Calculated properties

SiCl$_3$ on SiCl-precovered (3.8 nm⁻²) Ni-terminated δ-Ni$_2$Si(100), b<a<c, 1.05 nm² surface supercell; r2SCAN+rVV10//rev-vdW-DF2 (remark: the same calculation in rev-vdW-DF2 missed its lab check on clean surfaces); formation energy (against HCl(g), SiH4(g) and H2(g)): -4.34 eV; change in adsorption energy from the clean surface (positive if weaker): -0.11 eV
β-ZrF$_4$ (100) facet, ligand transfer F* + Zn(CH3)2 → CH3* + ZnF(CH3), which hands CH3 to a top Zr atom (originally bonded to 6 F), surface unit cell of 1.54 nm²; r2SCAN+rVV10 (remark: the saddle covers only part of the step; the saddle may be that of another motion); Bader charge of the reacting Zr atom at the transition state: 2.83 e; Bader charge of the reacting F atom at the transition state: -0.72 e; Bader charge of the reacting Zn atom at the transition state: 0.96 e; Bader charge of the reacting C atom at the transition state: -0.55 e
hafnon (hafnium silicate), Co$_{Hf}$, lowest formation energy configuration for each q; DD-r2SCAN (remark: not checked against measurements); relaxation volume (charge 0): -3.3 Å³
CHOH(ads) → HCO(ads) + H(ads) on Al/Cu-terminated η2-CuAl(001) in the b < c < a axis setting; harmonic transition-state theory on rev-vdW-DF2 (remark: this method missed its lab check on barriers); log10 of the forward rate constant in s⁻¹ (200 °C): 8.0; log10 of the forward rate constant in s⁻¹ (300 °C): 8.9; log10 of the forward rate constant in s⁻¹ (400 °C): 9.5; log10 of the backward rate constant in s⁻¹ (300 °C, per site at unit coverages): 2.6
molybdenum phosphide [No. 187], Cl$_{i}$, energetically preferred site, Cl with 3 Mo and 6 P neighbors; r²SCAN; Bader charge of Cl: -0.68 e; Bader volume of Cl: 12.1 Å³
SiHF-Si + NH$_2$O⁻ reaction in water (Si–Si cleavage, (100)-like edge of the H-capped Si10 cage), 3 additional explicit water molecules, 1 M etchant, associative mechanism; ωB97M-V/SMD//B3LYP-D4 (remark: this method missed its lab check; no saddle was found, so a constrained structure stands in for it); Gibbs energy of the first transition state relative to the separated reactants (Si-O forms, 25 °C): 19.3 kJ/mol
ZrO$_2$:La,Sc (P21/c monoclinic), La on 3.12% and Sc on 3.12% of cation sites, compensating vacancies on 1.56% of O sites, cell and ions relaxed to zero stress, single Zr$_{30}$LaScO$_{63}$ SQS cell; r2SCAN+rVV10 (remark: not checked against measurements); mean optical permittivity: 4.85
Si DB backed by three Si atoms near the Si(001)/HfSiO$_4$ interface, 0.5 Å into the Si from interface 2, the lower (001) face of Si against HfSiO4, total charge 0, reaction: Si• + H2 → Si-H + H; r²SCAN (remark: one path at one site in one model; an end point may not be fully relaxed; the same calculation in HSE06 missed its lab check); reaction energy from separated reactants to separated products: 1.20 eV
amorphous In-Ga oxide (In:Ga = 1:2), O atom (of those within 4 Å) whose 1s level changes most at an O vacancy (charge 0); r2SCAN with a full core hole (remark: such values missed their lab check; a learned potential made the glass; some sites may ionize in a larger cell; some sites include a lasting rearrangement of the glass); onset of the O K-edge absorption (where the cross-section reaches 0.25 Mb, with 1 eV broadening, calibrated to ZnO's measured peak, mean over 33 sites): 531.94 eV; onset of the O K-edge absorption (where the cross-section reaches 0.25 Mb, with 1 eV broadening, calibrated to ZnO's measured peak, lowest of 33 sites): 530.20 eV; onset of the O K-edge absorption (where the cross-section reaches 0.25 Mb, with 1 eV broadening, calibrated to ZnO's measured peak, highest of 33 sites): 532.85 eV; scatter (1σ) of the onset of the O K-edge absorption (over 33 sites): 0.60 eV; onset of the O K-edge absorption (where the cross-section reaches 0.25 Mb, with 1 eV broadening, calibrated to ZnO's measured peak, mean over the 4 sites where it's bonded to 3 Ga): 532.65 eV; onset of the O K-edge absorption (where the cross-section reaches 0.25 Mb, with 1 eV broadening, calibrated to ZnO's measured peak, mean over the 9 sites where it's bonded to 2 In and 1 Ga): 531.60 eV
hydroxylated α-Al2O3(1-102), with 4.1 terminal OH and 4.1 bridging OH per nm², after adsorbing 4.9 HCl per nm², removal of one surface atom as AlCl3(g), surface unit cell of 1.22 nm²; RPBE//r2SCAN+rVV10 (remark: not checked against measurements; an upper bound; the starting surface has a lower form); removal energy (at the easiest site found, with any ligands taken from the surface): 1.95 eV
β-Si$_3$N$_4$(0001) termination carrying 6.0 NH$_2$ + 6.0 NH per nm², C atom (in C5H7O2, which has no bond to the surface; bonded to O and 2 C; one of 2 alike) of reacted acetylacetone (enol) (split into C5H7O2 (with no bond to the surface) and H (on N)), surface coverage 0.67 nm⁻²; PBEsol ΔSCF on r2SCAN+rVV10 geometries (remark: not checked against measurements; other products may be lower); core-level C 1s binding-energy shift (relative to C bonded to O and 2 C in gaseous Hacac, C-O 1.25 Å, C-C 1.43 to 1.50 Å): -2.40 eV
monoclinic zirconia [No. 14], Cl$_{O}$-Ga$_{Zr}$, charge -1, spin 1/2, on the O site with 3 Zr at a mean 2.09 Å, about C1 symmetry, nucleus: Zr with 6 O at 2.12 to 2.29 Å and 1 Cl at 2.51 Å, with the most spin; PBEsol on HSE06 geometries (remark: not checked against measurements; this charge is never the stable one); quadrupole coupling eQVzz/h of ⁹¹Zr: -18.1 MHz
monoclinic hafnium oxide, N$_{O}$-Nb$_{Hf}$, charge +1, spin 1/2, on the O site with 3 Hf at a mean 2.08 Å, about C1 symmetry, nucleus: Hf with 6 O at 2.02 to 2.25 Å and 1 N at 2.23 Å, 2.23 Å from the atom with the most spin; HSE (remark: this charge is never the stable one); net spin on the atom (in its Voronoi cell): -0.006 electrons; net p spin on the atom (in its PAW sphere): -0.001 electrons; net d spin on the atom (in its PAW sphere): -0.008 electrons
wurtzite AlN [P63mc], B on Al's site next to interstitial N, charge +1, spin 1, about Cs symmetry, nucleus: Al with 4 N at 1.84 to 2.02 Å, 2.02 Å from the atom with the most spin; HSE (remark: the ground state is unsure; the isotropic part lacks core polarization); isotropic ²⁷Al hyperfine coupling a: 2.67 MHz; axial ²⁷Al hyperfine coupling b (A∥ = a + 2b): 2.22 MHz
aluminum antimonide, Re$_{Al}$; r2SCAN+rVV10 with HSE06 band edges; lowest stable charge: -1 e
non-crystalline In-Ga oxide of metal composition In:Ga = 2:1, O atom (neighbours In at 2.06 Å (which has 6 O), In at 2.11 Å (5 O), In at 2.13 Å (7 O)), sample 3, generated by quenching, no defect introduced, smeared by 1 eV, energy axis anchored to the peak position measured for ZnO; r2SCAN with half a core hole (remark: such values missed their lab check; a learned potential made the glass); onset of the O K-edge absorption (where the cross-section reaches 0.25 Mb): 530.96 eV; centroid of the O K-edge absorption (over 528 to 548 eV): 538.59 eV; peak energy of the O K-edge absorption (1st of 2 peaks): 533.0 eV; peak energy of the O K-edge absorption (2nd of 2 peaks): 539.1 eV
a 5-atom Zn cluster on θ-TaN(0001), with a full layer of NH in the places of the next N, unreacted with the surface; GGA-PBEsol (remark: the same calculation in r2SCAN+rVV10 missed its lab check; a larger cell may hold a lower, longer shape; an idealized termination); energy of the heaped or upright form less the flat-lying form: -0.88 eV
non-crystalline In-Zn oxide of metal composition In:Zn = 1:2, O atom (bonded to 2 In and 2 Zn; 2.76 Å from the defect) at interstitial H (charge +1; as a hydroxyl; nearest metals Zn at 2.2 Å, In at 2.5 Å, In at 2.7 Å, Zn at 2.8 Å and Zn at 2.9 Å); HSE06 on r2SCAN geometries (remark: such values missed their lab check; a learned potential made the glass); quadrupole coupling C_Q of ¹⁷O: 2.96 MHz
gaseous Cr(C11H11)2 (C11H11 has SMILES Cc1ccc(C)[c-]2cccc12), from the crystal with space group Cc, 4 formula units per primitive cell; rev-vdW-DF2; dipole moment: 0.54 D; mean Cr-C bond length: 2.158 Å
Cl-passivated Ge(111), one Cl per top Ge, with 21.7 nm⁻² O added by adsorption, reaction 1/2 O2(g) → O(surface), surface unit cell of 1.25 nm²; HSE06//r2SCAN+rVV10 (remark: r2SCAN+rVV10 missed its lab check on metals; a rebuilt layer, which a real surface needn't reach); mean reaction energy (from zero up to this coverage): -2.38 eV; mean reaction energy (from 14.4 per nm² up to this coverage): -2.64 eV
gaseous SeH(NEt2), name: (diethylamido)hydridoselenium; r2SCAN-D4//ωB97X-D3(BJ) (remark: not checked against measurements; the ion is at best metastable); adiabatic ionization energy: 7.24 eV
GaAl3P4 [P-43m], Sn on P's site, an ordered alloy; DD-RSH-CAM (remark: this method missed its lab check on levels); emission width at 300 K (electron capture at charge 0): 0.32 eV
interstitial Zn atom in the vicinity of the a-Al$_2$O$_3$/a-InGa$_3$Zn$_2$O$_8$ interface, 1.6 Å into the amorphous Al2O3 from interface 2, bonded to 4 O at charge +2; TASK (remark: one site in one model; shallow levels aren't counted); stable charge across the gap of amorphous InGa3Zn2O8: 2 e
interstitial Co atom in a-SiOₓ (x = 1.75), E$_F$ = (E$_{VBM}$ + E$_{CBM}$)/2; DD-PBE0 on r2SCAN geometries (remark: not checked against measurements; the glass is a bond-switching model); most stable charge state: 1 e
5-atom Fe nanocluster on a bare rutile TiO$_2$(110) support, unreacted adsorbed state; r2SCAN+rVV10 (remark: this method missed its lab check; depends on the slab's thickness); energy of the heaped or upright form less the flat-lying form: -0.53 eV
calcium fluoride [No. 225], O$_{F}$, T$_d$ configuration in charge state -1; RPBE at r2SCAN's lattice; mean distance from O to 4 Ca neighbours (for the defect's O): 2.210 Å
rutile (101) TiO$_2$/GeO$_2$ SL, P21/c phase, 1/3 cation-layer periodicity, no external stress; GGA-PBEsol (remark: not checked against measurements); calculated band gap: 1.70 eV
initially bare tetragonal SrTiO3(001), SrO-ended, after adsorbing 2.5 HCl per nm², 1.21 nm² cell; rev-vdW-DF2//r2SCAN+rVV10; shift of the vacuum level from the unmodified surface (against the potential deep in the slab): 2.71 eV
non-crystalline Ga-Zn oxide of metal composition Ga:Zn = 1:2, O atom (bonded to 4 Zn; 2.85 Å from the defect) at an O vacancy holding one H (charge -1; as H on metal; the missing O was bonded to 1 Ga and 3 Zn; nearest metals Zn at 1.3 Å, Ga at 1.7 Å, Zn at 2.0 Å, Zn at 2.1 Å and Zn at 3.2 Å); r²SCAN (remark: such values missed their lab check; a learned potential made the glass; it may ionize in a larger cell; metals trap two of the electrons, and in HSE06 such forms are almost never as stable as charge +1); quadrupole coupling C_Q of ¹⁷O: 5.79 MHz; field-gradient asymmetry η: 0.11
boron nitride [No. 216], Cr$_{i}$, neutral point defects, number density 1·10²⁰ cm⁻³; r2SCAN + T-matrix and Boltzmann transport (remark: this method missed its lab check; may not be converged in the phonon mesh; rough, as an atom is too loosely held to be harmonic); lattice thermal conductivity at 300 K (free paths limited by boundaries to 20 nm): 45.9 W/(m K); lattice thermal conductivity at 300 K (free paths limited by boundaries to 100 nm): 87.9 W/(m K); lattice thermal conductivity at 300 K (free paths limited by boundaries to 1000 nm): 121 W/(m K)
wurtzite GaN [P63mc], Mg on Ga's site next to Mn on Ga's site, charge -1, spin 2, about Cs symmetry, nucleus: Ga with 4 N at 1.93 to 1.95 Å, 3.18 Å from the atom with the most spin, mean of 2 alike; DD-PBE0 on HSE06 geometries (remark: the isotropic part lacks core polarization); isotropic ⁶⁹Ga hyperfine coupling a: 14.9 MHz; axial ⁶⁹Ga hyperfine coupling b (A∥ = a + 2b): 0.88 MHz
reaction Ru(dmbd)(CO)* → Ru(CO)* + dmbd* on Al/Ru-terminated RuAl(110), dmbd: 2,3-dimethylbutadiene; RPBE//rev-vdW-DF2 (remark: this method puts whole depositions too far uphill); reaction energy (each species adsorbed separately): 0.76 eV